amorphous Ga-Zn oxide (Ga:Zn = 1:1), Zn atom (bonded to 4 O; 2.59 Å from the defect) at an O vacancy holding two H (charge +2; as one H on metal and a hydroxyl; the missing O was bonded to 2 Ga and 1 Zn; nearest metals Zn at 1.7 Å, Ga at 1.8 Å, Ga at 3.0 Å, Ga at 3.1 Å and Ga at 3.6 Å) by HSE06 on r²SCAN geometries (remark: such values missed their lab check; a learned potential made the glass; includes a lasting rearrangement of the glass) => quadrupole coupling C_Q of ⁶⁷Zn -14.8 MHz
amorphous Ga-Zn-O with Ga:Zn = 1:5, Zn atom (bonded to 4 O at 1.95 to 2.09 Å), quenched sample no. 7, free of defects by r²SCAN with semicore states (remark: such values missed their lab check; a learned potential made the glass; the sign means little, as η is near 1) => quadrupole coupling C_Q of ⁶⁷Zn 17.6 MHz
amorphous In-Zn-O with In:Zn = 1:2, Zn atom (bonded to 4 O; 3.17 Å from the defect) at an O vacancy with one H 2.9 Å away (charge -1; as H on metal; the missing O was bonded to 4 Zn; the metals nearest to the vacant site are Zn at 1.5 Å, Zn at 1.6 Å, Zn at 1.8 Å, Zn at 2.3 Å and Zn at 3.2 Å) by LAK on r²SCAN geometries (remark: such values missed their lab check; a learned potential made the glass; it may ionize in a larger cell; metals trap two of the electrons, and in HSE06 such forms are almost never as stable as charge +1) => quadrupole coupling C_Q of ⁶⁷Zn 15.9 MHz
amorphous In-Ga-Zn oxide (In:Ga:Zn = 2:1:3), Zn atom (bonded to 4 O; 3.95 Å from the defect) at interstitial H (charge -1; as a hydroxyl; nearest metals Zn at 2.4 Å, Zn at 2.5 Å, Ga at 2.5 Å, In at 2.8 Å and Ga at 3.0 Å) by r²SCAN (remark: such values missed their lab check; a learned potential made the glass; metals trap two of the electrons, and in HSE06 such forms are almost never as stable as charge +1; includes a lasting rearrangement of the glass) => quadrupole coupling C_Q of ⁶⁷Zn 18.7 MHz, field-gradient asymmetry η 0.57
amorphous Ga-Zn-O with Ga:Zn = 1:2, Zn atom (bonded to 5 O at 1.97 to 2.34 Å), quenched sample no. 4, free of defects by LAK on r²SCAN geometries (remark: such values missed their lab check; a learned potential made the glass) => quadrupole coupling C_Q of ⁶⁷Zn 11.8 MHz
amorphous In-Zn-O with In:Zn = 1:3, Zn atom (with a share of the trapped electrons; neighbours O at 1.97, 2.00 and 2.09 Å; nearest metal Zn at 2.57 Å; 1.78 Å from the defect) at an O vacancy (charge 0; the missing O was bonded to 1 In and 3 Zn; nearest metals Zn at 1.6 Å, Zn at 1.8 Å, Zn at 1.8 Å, In at 2.6 Å and Zn at 3.1 Å) by LAK on r²SCAN geometries (remark: such values missed their lab check; a learned potential made the glass) => quadrupole coupling C_Q of ⁶⁷Zn 13.7 MHz, field-gradient asymmetry η 0.27
amorphous InGaZnO4 generated with a cooling rate of 3 K/ps, Zn atom (bonded to 4 O; 3.30 Å from the defect) at an O vacancy with one H 3.4 Å away (charge -1; as H on metal; the missing O was bonded to 2 Ga and 2 Zn; the metals nearest to the vacant site are Zn at 1.3 Å, Zn at 1.6 Å, Ga at 2.3 Å, In at 2.8 Å and Ga at 3.2 Å) by HSE06 on r²SCAN geometries (remark: such values missed their lab check; a learned potential made the glass; it may ionize in a larger cell; metals trap two of the electrons, and in HSE06 such forms are almost never as stable as charge +1) => quadrupole coupling C_Q of ⁶⁷Zn -14.9 MHz
amorphous In-Zn-O with In:Zn = 1:5, Zn atom (bonded to 4 O at 1.85 to 2.04 Å), quenched sample no. 3, free of defects by LAK on r²SCAN geometries (remark: such values missed their lab check; a learned potential made the glass; the sign means little, as η is near 1) => quadrupole coupling C_Q of ⁶⁷Zn -23.0 MHz
amorphous Ga-Zn oxide (Ga:Zn = 2:1), Zn atom (bonded to 4 O; 3.44 Å from the defect) at an O vacancy holding one H (charge -1; as H on metal; the missing O was bonded to 3 Ga; nearest metals Ga at 1.5 Å, Ga at 2.0 Å, Zn at 2.7 Å, Ga at 2.8 Å and Zn at 3.4 Å) by LAK on r²SCAN geometries (remark: such values missed their lab check; a learned potential made the glass; metals trap two of the electrons) => quadrupole coupling C_Q of ⁶⁷Zn -29.1 MHz